ZnSnO2 (P4mm); PBE+D3(BJ); static relative permittivity 13
β-HGaO2 (Pmn21); DFT (PBEsol) (remark: without LO-TO splitting); maximum zone-center phonon frequency (no LO-TO splitting) 2232 1/cm
Cs2PtH3F3 (Fmm2); r2SCAN+D3(BJ)+SOC (remark: doubtful: it includes the strain energy of another functional's geometry); E_f -1.5 eV/atom
HfNbCN (R3m); DFT (PBE); electronic density of states near the Fermi level (within about 0.2 eV) 0.326 states/eV per atom; ⟨v_F⟩ 6.779 10⁵ m/s
Cd2ZnS2Se (Imm2), -2.4% biaxial strain in the (010) plane; PET-OMAD-S (machine-learned potential); E_strained − E_unstrained 8.286 meV/atom; mean in-plane stress σ_∥ (positive = tensile) -2.284 GPa
TiV (P-6m2); MACE-MPA-0 (machine-learned potential); mean atomic volume 16 Å^3/atom
CuInW2O8 (P2); DFT (PBE); E_f -1.8 eV/atom
AlB3N4 (Imm2), at 2 GPa; PBE+D3(BJ); maximum first-shell bond length around boron 1.565 Å; relative volume change -5.487 %
WSiC2 (P3m1), +1.5% shear strain between [11-20] and [1-100]; DFT (PBEsol); average distance from each atom to its closest neighbor 1.920 Å; shortest center-to-vertex distance in the W coordination polyhedron 1.976 Å; maximum first-shell bond length around tungsten 2.096 Å
Fe2PtPd (Pmmm); DFT (PBEsol); mean atomic volume 13 Å^3/atom
6H-silicon carbide (P63mc), started as P63mc (form 2); DFT (PBEsol); E − E(P63mc, form 1) 0.20 meV/atom
chalcopyrite beryllium silicon nitride, +0.8% uniaxial strain along [001]; DFT (PBEsol) (remark: doubtful); harmonic average of the effective mass of holes over crystal directions 0.676 m_e